Simulation summary

methylated a-SiO₂ (SiOCH model) with 2.8 Si-CH₃ and 1.4 OH per nm², reaction C5H15N2OSi* + H* → C5H16N2OSi at a full inhibitor layer of tris(dimethylamino)(methyl)silane (bound by SiMe(NMe2)3 + H* → SiC5H15N2* + C2H7N; 0.7 per nm²), slab cell with a surface area of 1.45 nm² by r2SCAN+rVV10 (remark: this method missed its lab check on layers' densities and losses; a higher saddle may lie on the way; from a constrained structure, not a true saddle; one patch of a glass that a learned potential made; the saddle may be that of another motion; the slab may have a lower form) → activation energy E_a 6.11 eV
Si(110) surface with each topmost Si atom bonded to one H atom, etch step (*Si)SiF3 + HF(g) + HF(g) → *SiH + HF(g) + SiF4(g) (HF breaking the last Si-Si back bond, with a second HF as the proton's relay; once the site has reacted with 2 HF), 1.25 nm² slab model by r2SCAN+rVV10 (remark: this method missed its lab check on barriers) → activation energy E_a with respect to the adsorbed reactant state 1.84 eV, ΔE‡ measured from the separated reactants 1.18 eV
β-Si3N4(0001) with 6.0 OH and 6.0 NH per nm², reaction O-H* + Hf(NMe2)4 → O-Hf(NMe2)3* + HNMe2 (Hf(NMe2)4 = tetrakis(dimethylamido)hafnium), 1.50 nm² cell by ωB97M-V//r2SCAN+rVV10 (remark: r2SCAN+rVV10 missed its lab check on barriers; a lower path may exist; the slab has a lower form) → reaction barrier from the adsorbed state 0.19 eV, transition-state energy referenced to the reactants at infinite separation -0.86 eV
H-terminated Si(001)-(2×1) apart from the reaction site, with one subsurface Ge atom directly below the reaction site, reaction SiHCl3(g) → SiHCl2* + Cl* (dissociative adsorption) at the two atoms of one dimer (bare Si and bare Si), lateral cell area of 2.36 nm² by r2SCAN+rVV10 (remark: this method missed its lab check on barriers) → energy barrier measured from the adsorbed state 0.17 eV, apparent barrier referenced to separated reactants -0.16 eV, reverse reaction barrier 2.25 eV, overall barrier height, largest energy difference between any state and a later, higher one 0.17 eV